Simulation summary

When an N atom (in C6H18N3Zr; bonded to 2 C and Zr) of the adsorbed product of the step Zr(NMe2)4 → Zr(NMe2)3* + NMe2* on bare TiN(100) surface (coverage 0.86 per nm²) is calculated with r2SCAN ΔSCF on r2SCAN+rVV10 geometries (remark: its lab check passed, but had no case like this; the program warned about the relaxation's electronic state; the product may have lower forms), the initial-state part of the N 1s shift (relative to the substrate's own line) is 0.49 eV.
We ran r2SCAN ΔSCF on r2SCAN+rVV10 geometries on an N atom (in a molecule with no bond to the surface; bonded to 2 N; accepting an H bond from O) of intact adsorbed benzotriazole on dimerized Si(100) (2×1) fully covered by OH/H pairs, one per dimer, with the OH groups in line along one side of the row (coverage 0.85 per nm²) (remark: not checked against measurements; the surface is metastable, as it has a lower form) and found that its initial-state part of the N 1s shift (relative to N bonded to 2 N in gaseous benzotriazole) is 1.06 eV.
We ran PBEsol ΔSCF on HSE06 geometries on an N atom (bonded to 3 Si at 1.76 to 1.80 Å; 5.1 Å from the defect's centre; 2.9 Å into the amorphous Si3N4 from the other interface) at an N vacancy (charge 0; spin moment 1 μB; 4.2 Å into the amorphous Si3N4 from the interface) in a stack of (111)Si/Si3N4 structure (remark: atoms' shifts narrowly missed their lab check; one small model of the interface; atoms move off their sites) and found that its initial-state part of the N 1s shift (relative to the same atom without the defect) is 2.32 eV and its final-state (screening) part of the N 1s shift (relative to the same atom without the defect) is -0.05 eV.
We ran PBEsol ΔSCF on HSE06 geometries on an N atom (bonded to 1 Ge at 1.90 Å and 3 Ga at 1.98 to 2.00 Å; bonded to the added Ge; 1.5 Å into the GaN from the interface at the Ga face (0001) of GaN) at a Ga dangling bond (backed by three N) with Ge in place of the Ga (charge +1; spin moment 1 μB; 0.9 Å into the GaN from the interface at the Ga face (0001) of GaN) in a stack of Al2SiO5 on (0001)-oriented GaN (remark: atoms' shifts narrowly missed their lab check; one small model of the interface) and found that its initial-state part of the N 1s shift (relative to the same atom without the defect) is 1.03 eV and its final-state (screening) part of the N 1s shift (relative to the same atom without the defect) is -0.20 eV.
When an N atom (bonded to 2 Si at 1.63 to 1.65 Å with an angle of 118°; 2.8 Å from the defect's centre; 3.5 Å into the amorphous Si3N4 from the interface at the Ga face (0001) of GaN) at an N vacancy (charge 0; spin moment 1 μB; 5.1 Å into the amorphous Si3N4 from the interface at the Ga face (0001) of GaN) in a stack of Si3N4 on the polar faces of GaN is calculated with PBEsol ΔSCF on HSE06 geometries (remark: atoms' shifts narrowly missed their lab check; one small model of the interface; includes a wider rearrangement of the stack; atoms move off their sites; a lower structure may be missing), the initial-state part of the N 1s shift (relative to the same atom without the defect) is -1.51 eV and the final-state (screening) part of the N 1s shift (relative to the same atom without the defect) is -0.41 eV.
We ran PBEsol ΔSCF on HSE06 geometries on an N atom (bonded to 1 Si at 1.76 Å and 3 Ga at 1.93 to 2.00 Å; 2.0 Å from the defect's centre; 0.9 Å into the GaN from the interface) at a Ga dangling bond (backed by three N) (charge 0; spin moment 1 μB; 0.7 Å into the GaN from the interface) in a stack of SiO2 on (1-100)-oriented GaN (remark: atoms' shifts narrowly missed their lab check; one small model of the interface) and found that its initial-state part of the N 1s shift (relative to the mean line inside the GaN without the defect) is -0.33 eV and its final-state (screening) part of the N 1s shift (relative to the mean line inside the GaN without the defect) is 0.27 eV.
We ran r2SCAN ΔSCF on r2SCAN+rVV10 geometries on an N atom (bonded to 2 C and Hf, and to Ta of the surface; N-C 1.47 Å, N-Hf 2.29 Å, N-surface Ta 2.30 Å; one of 2 alike) of intact adsorbed Hf(NMe2)4 on distorted, bare (100) slab of cubic TaN (coverage 0.65 per nm²) (remark: not checked against measurements; the thin slab distorts; the surface is metastable, as it has a lower form; the slab is probably too thin, so it may be 0.4 eV off) and found that its initial-state part of the N 1s shift (relative to N bonded to 2 C and Hf in gaseous Hf(NMe2)4, after adding the adsorbate-free surface's work function) is 1.46 eV.